First-principles data

With r²SCAN+D3(BJ), we obtain for Si<sub>2</sub>H<sub>7</sub>N<sub>3</sub>O<sub>2</sub> in P-1 (remark: doubtful) a lattice parameter c of 9.880 Å.